Ti3IrSe8 in R-3m; r2SCAN+rVV10; 450 nm reflectance: 31 %; 550 nm reflectance: 33 %; 633 nm reflectance: 42 %; 650 nm reflectance: 41 %
TeSeBr in Cmcm; r2SCAN+rVV10; 450 nm reflectance: 51 %; 550 nm reflectance: 53 %; 633 nm reflectance: 55 %; 650 nm reflectance: 55 %
ErZnGa in P63mc; r2SCAN; 450 nm reflectance: 47 %; 550 nm reflectance: 55 %; 633 nm reflectance: 63 %; 650 nm reflectance: 63 %
SrMg₁₁Ag in C2/m; r2SCAN; 450 nm reflectance: 82 %; 550 nm reflectance: 82 %; 633 nm reflectance: 81 %; 650 nm reflectance: 81 %
Ba₂SnN₂ in Cmce; r2SCAN; 450 nm reflectance: 29 %; 550 nm reflectance: 27 %; 633 nm reflectance: 26 %; 650 nm reflectance: 25 %
Pt₉Cu₂Zn in P4/mmm; r2SCAN; 450 nm reflectance: 67 %; 550 nm reflectance: 70 %; 633 nm reflectance: 74 %; 650 nm reflectance: 74 %
Ca₄AlGe₃ in Pmm2; r2SCAN; 450 nm reflectance: 47 %; 550 nm reflectance: 39 %; 633 nm reflectance: 38 %; 650 nm reflectance: 38 %
Ca₃AuAl₃Si₂ in P-62m; r2SCAN; 450 nm reflectance: 55 %; 550 nm reflectance: 61 %; 633 nm reflectance: 55 %; 650 nm reflectance: 54 %
Ca₂MgIr₄Sn₃ in P-4m2; r2SCAN; 450 nm reflectance: 52 %; 550 nm reflectance: 53 %; 633 nm reflectance: 58 %; 650 nm reflectance: 58 %
Ba₂Pd₄Sn₃Sb in P-4m2; r2SCAN; 450 nm reflectance: 37 %; 550 nm reflectance: 55 %; 633 nm reflectance: 65 %; 650 nm reflectance: 65 %
Sr₂MgCu₂ in Immm; r2SCAN; 450 nm reflectance: 58 %; 550 nm reflectance: 69 %; 633 nm reflectance: 69 %; 650 nm reflectance: 70 %
ScCu₉In₂ in R-3m; r2SCAN; 450 nm reflectance: 64 %; 550 nm reflectance: 66 %; 633 nm reflectance: 68 %; 650 nm reflectance: 67 %
Sc4NiRh2Zn in R-3m; r2SCAN; 450 nm reflectance: 32 %; 550 nm reflectance: 36 %; 633 nm reflectance: 46 %; 650 nm reflectance: 50 %
Ca₂InN in Cmcm; r2SCAN; 450 nm reflectance: 40 %; 550 nm reflectance: 42 %; 633 nm reflectance: 46 %; 650 nm reflectance: 47 %
Ni₈Si₂P in C2/m; r2SCAN; 450 nm reflectance: 49 %; 550 nm reflectance: 53 %; 633 nm reflectance: 53 %; 650 nm reflectance: 54 %
MnAu₃ in P4/mmm; r2SCAN; 450 nm reflectance: 58 %; 550 nm reflectance: 56 %; 633 nm reflectance: 59 %; 650 nm reflectance: 61 %